Simulation summary

Within PBEsol, Mg3ZnO4 (Pm-3m) is found to have a ν_VRH of 0.228, a longitudinal wave velocity of the polycrystalline aggregate of 8.439 km/s, a transverse elastic wave velocity in the polycrystal of 5.008 km/s and a Debye temperature (elastic) of 781.1 K.
Within rev-vdW-DF2, rock-salt PbTe (Fm-3m) is found to have a ν_VRH of 0.246, a longitudinal wave velocity of the polycrystalline aggregate of 3.061 km/s, a transverse elastic wave velocity in the polycrystal of 1.776 km/s and a Debye temperature (elastic) of 180.1 K. In experiments on it, the Poisson's ratio is 0.26, the longitudinal speed of sound is 2900 m/s (NaCl type), the transverse speed of sound is 1600 m/s (NaCl type) and the Debye temperature is 125 K (cubic, single crystal).
Within PBEsol, cubic sodium tetrathioantimonate (remark: doubtful) is found to have a ν_VRH of 0.381 and a transverse elastic wave velocity in the polycrystal of 1.478 km/s.
Within PBE, BeCo2Ti (Fm-3m) is found to have a ν_VRH of 0.269, a longitudinal wave velocity of the polycrystalline aggregate of 7.064 km/s, a transverse elastic wave velocity in the polycrystal of 3.973 km/s and a Debye temperature (elastic) of 593.6 K.
cubic perovskite CsCaF3 (Pm-3m) was studied in r2SCAN, where its ν_VRH equals 0.267, its longitudinal wave velocity of the polycrystalline aggregate equals 4.852 km/s, its transverse elastic wave velocity in the polycrystal equals 2.738 km/s and its Debye temperature (elastic) equals 342.6 K.
Within AM05, rock-salt titanium(IV) carbide (using the TiN cell parameters) is found to have a ν_VRH of 0.235, a longitudinal wave velocity of the polycrystalline aggregate of 10.83 km/s, a transverse elastic wave velocity in the polycrystal of 6.376 km/s and a Debye temperature (elastic) of 1001 K. In the lab, unstrained TiC (Fm-3m) shows a Poisson's ratio of 0.191, a longitudinal speed of sound of 10.09 km/s (ceramic, 96% dense, pulse-echo ultrasonic), a transverse speed of sound of 6.1 km/s (ceramic, 96% dense, pulse-echo ultrasonic) and a Debye temperature of 923 K.
cubic caesium tin iodide was studied in PBE, where its ν_VRH equals 0.297, its longitudinal wave velocity of the polycrystalline aggregate equals 2.444 km/s, its transverse elastic wave velocity in the polycrystal equals 1.314 km/s and its Debye temperature (elastic) equals 118.4 K.
Within PBEsol, cubic tripotassium bismuthide (Fm-3m) is found to have a ν_VRH of 0.277.